Compound  Space group  System  Method  Density of states within about 0.2 eV of the Fermi level [states/eV per atom]  Energy relative to the unstrained cell [meV/atom]  Uniaxial stress, positive in tension [GPa]
orthorhombic NiGe  Pnma  -2.25% uniaxial strain along [100], other dimensions held  PBE  0.323  5.609  -5.436